First-principles data

## Zr4NiZn3 (space group P4/mmm), Cu substituting for Zn (site 2 of 2), 1 in 12
hybrid DFT (HSE06) results
remark: doubtful: the cells may differ in a second way, such as a distortion that only some of them made, so their differences needn't come from the stated change
substitution energy E_sub: 0.09 eV

## SrTaNO₂ (space group I4cm, tetragonal), sulfur replacing nitrogen, substitution level 1/8
DFT (r2SCAN) results
substitution energy E_sub: 0.44 eV

## magnesium lanthanum tantalum nitride (Mg₂LaTaN₄) (space group Pmn2₁, orthorhombic), phosphorus replacing nitrogen (site 1 of 3), substitution level 1/16
hybrid DFT (HSE06) results
substitution energy E_sub: 1.05 eV

## orthorhombic perovskite lanthanum gallate, cadmium replacing gallium, substitution level 1/8
PET-OMat-S (machine-learned potential) results
substitution energy E_sub: 3.33 eV

## magnesium iridium gallium boride (Mg₂Ir₅GaB₂) (space group P4/mbm, tetragonal), aluminum replacing gallium, substitution level 1/4
PET-MAD-S 1.6 (machine-learned potential) results
substitution energy E_sub: -0.87 eV

## BeTe (space group F-43m), Co substituting for Be, 1 in 16
hybrid DFT (HSE06) results
remark: doubtful: it includes the strain energy of another functional's geometry
substitution energy E_sub: 0.19 eV

## beta-Y₂NCl₃ (space group C2/m, monoclinic), bromine replacing chlorine (site 2 of 3), substitution level 1/18
DFT (PBEsol) results
substitution energy E_sub: 0.48 eV

## Ta₅Mo₄ intermetallic (space group P-3m1, trigonal), hafnium replacing tantalum (site 3 of 3), substitution level 1/20
PET-OMat-S (machine-learned potential) results
substitution energy E_sub: 0.48 eV